First-principles data

[r2SCAN] Hf3CN2 in #71: density = 13.39 g/cm³, mean distance to the nearest neighbour = 2.270 Å, lattice constant a = 3.230 Å, lattice constant b = 4.556 Å, lattice constant c = 9.704 Å, mean distance from the C site to its 6 nearest neighbours = 2.267 Å
[r2SCAN+D3(BJ)] Zr2S3Se in #164: density = 4.212 g/cm³, mean distance to the nearest neighbour = 2.584 Å, lattice constant a = 7.394 Å, lattice constant c = 5.955 Å, mean distance from the Zr site to its 6 nearest neighbours = 2.594 Å
[HSE06] BaSrTa4O12 in #10: density = 7.726 g/cm³, mean distance to the nearest neighbour = 2.001 Å, lattice constant a = 5.954 Å, lattice constant b = 3.893 Å, lattice constant c = 10.58 Å, β of the conventional cell = 90.66 °
[r2SCAN] KSrPdAg in #38: density = 4.691 g/cm³, mean distance to the nearest neighbour = 3.019 Å, lattice constant a = 4.487 Å, lattice constant b = 4.402 Å, lattice constant c = 12.22 Å, mean distance from the K site to its 7 nearest neighbours = 3.372 Å
[r2SCAN] NaCuMgSnSe4 in #82: density = 4.249 g/cm³, mean distance to the nearest neighbour = 2.525 Å, lattice constant a = 5.923 Å, lattice constant c = 12.15 Å, mean distance from the Mg site to its 4 nearest neighbours = 2.579 Å
[r2SCAN] Be5Zn in #216: density = 3.403 g/cm³, mean distance to the nearest neighbour = 2.236 Å, lattice constant a = 5.996 Å, mean distance from the Zn site to its 16 nearest neighbours = 2.514 Å
[r2SCAN] PdPt5Ag2 in #10: density = 17.28 g/cm³, mean distance to the nearest neighbour = 2.766 Å, lattice constant a = 4.792 Å, lattice constant b = 2.771 Å, lattice constant c = 9.532 Å, β of the conventional cell = 99.78 °
[r2SCAN] Hf3ScP4 in #156: density = 8.029 g/cm³, mean distance to the nearest neighbour = 2.604 Å, lattice constant a = 3.675 Å, lattice constant c = 12.45 Å, mean distance from the Sc site to its 6 nearest neighbours = 2.652 Å
[r2SCAN] W3Rh in Fm-3m: density = 17.53 g/cm³, mean distance to the nearest neighbour = 2.721 Å, lattice constant a = 6.283 Å, mean distance from the W site to its 8 nearest neighbours = 2.721 Å
[r2SCAN+rVV10] As2S2Te in #160: density = 4.996 g/cm³, mean distance to the nearest neighbour = 2.646 Å, lattice constant a = 3.763 Å, lattice constant c = 27.77 Å, mean distance from the As site to its 6 nearest neighbours = 2.675 Å
[rVV10] Zr3SSeTe4 in #156: density = 5.673 g/cm³, mean distance to the nearest neighbour = 2.812 Å, lattice constant a = 3.919 Å, lattice constant c = 19.70 Å, mean distance from the Zr site to its first shell of neighbours = 2.822 Å
[r2SCAN] Y3N2 in P-3m1: density = 5.314 g/cm³, mean distance to the nearest neighbour = 2.395 Å, lattice constant a = 3.493 Å, lattice constant c = 8.714 Å, mean distance from the Y site to its first shell of neighbours = 2.432 Å
[r2SCAN] Co2PdAl3 in #123: density = 6.887 g/cm³, mean distance to the nearest neighbour = 2.490 Å, lattice constant a = 2.807 Å, lattice constant c = 9.340 Å, mean distance from the Pd site to its 8 nearest neighbours = 2.662 Å
[PBEsol] Na3Eu2BiS6 in C2/m: density = 4.624 g/cm³, mean distance to the nearest neighbour = 2.814 Å, lattice constant a = 6.981 Å, lattice constant b = 12.09 Å, lattice constant c = 6.986 Å, β of the conventional cell = 109.4 °
[r2SCAN+D3(BJ)] GeS2 in #72: density = 2.949 g/cm³, mean distance to the nearest neighbour = 2.226 Å, lattice constant a = 5.910 Å, lattice constant b = 8.909 Å, lattice constant c = 5.850 Å, mean distance from the Ge site to its 4 nearest neighbours = 2.226 Å; vs measured: GeS2 (phase not stated): density = 2.94 g/cm³ (287 K)
[r2SCAN+rVV10] Sn2As2STe4 in P-3m1: density = 6.126 g/cm³, mean distance to the nearest neighbour = 2.899 Å, lattice constant a = 4.147 Å, lattice constant c = 16.92 Å, mean distance from the As site to its 6 nearest neighbours = 2.928 Å
[r2SCAN] TaPt2 in #71: density = 20.02 g/cm³, mean distance to the nearest neighbour = 2.792 Å, lattice constant a = 2.827 Å, lattice constant b = 3.928 Å, lattice constant c = 8.532 Å, mean distance from the Ta site to its 12 nearest neighbours = 2.812 Å
[HSE06] CaY2GeO6 in R-3: density = 5.101 g/cm³, mean distance to the nearest neighbour = 2.010 Å, lattice constant a = 5.684 Å, lattice constant c = 13.49 Å, mean distance from the Ca site to its 6 nearest neighbours = 2.300 Å
[r2SCAN] SrSnO3 in #148: density = 5.741 g/cm³, mean distance to the nearest neighbour = 2.139 Å, lattice constant a = 5.610 Å, lattice constant c = 16.20 Å, mean distance from Sr to its 3 nearest neighbours = 2.425 Å; vs measured: SrSnO3 (orthorhombic, Pnma): density = 6.56 g/cm³ (powder, X-ray density)
[r2SCAN] TaSbO5 in #85: density = 6.785 g/cm³, mean distance to the nearest neighbour = 1.861 Å, lattice constant a = 6.900 Å, lattice constant c = 3.934 Å, mean distance from Sb to its 4 nearest neighbours = 1.867 Å
[r2SCAN] La7Tl in #225: density = 7.161 g/cm³, mean distance to the nearest neighbour = 3.640 Å, lattice constant a = 10.30 Å, mean distance from the Tl site to its 12 nearest neighbours = 3.640 Å
[HSE06] GaIn2BP4 in Amm2: density = 4.423 g/cm³, mean distance to the nearest neighbour = 2.233 Å, lattice constant a = 3.820 Å, lattice constant b = 7.631 Å, lattice constant c = 11.18 Å, mean distance from In to its 4 nearest neighbours = 2.512 Å
[r2SCAN] Ni6Ga4AlIn in #139: density = 8.587 g/cm³, mean distance to the nearest neighbour = 2.491 Å, lattice constant a = 4.126 Å, lattice constant c = 17.56 Å, mean distance from Al to its 8 nearest neighbours = 2.630 Å, mean distance from In to its 8 nearest neighbours = 2.630 Å
[r2SCAN+rVV10] ZrWSSe3 in #156: density = 6.769 g/cm³, mean distance to the nearest neighbour = 2.573 Å, lattice constant a = 3.461 Å, lattice constant c = 12.86 Å, mean distance from the Zr site to its 6 nearest neighbours = 2.602 Å